We ran DFT-r2SCAN on an O atom (bonded to 1 In, 1 Ga and 1 Zn at 1.84 to 2.05 Å) in low-density amorphous InGaZnO4 (5.24 g/cm³) (sample 7, generated by quenching, no defect introduced) (remark: such values missed their lab check; a learned potential made the glass) and found that its NQCC C_Q for ¹⁷O is 4.85 MHz and its asymmetry ηQ of the quadrupole coupling tensor is 0.40.

When the vacancy–magnesium complex (V_O–Mg_Si) in alpha-quartz SiO2 (space group P3221, trigonal) (charge +1, spin 1/2, about C1 symmetry, nucleus: Si with 4 O at 1.58 to 1.81 Å, part of the defect, 5.81 Å from the atom with the most spin) is calculated with PBEsol on HSE06 geometries (remark: HSE06, which gave the structure, may spread the hole too far; the isotropic part lacks core polarization), the ²⁹Si isotropic hf coupling (Axx + Ayy + Azz)/3 is 0.00 MHz and the ²⁹Si anisotropic hyperfine parameter b (with A∥ = a + 2b) is -0.06 MHz.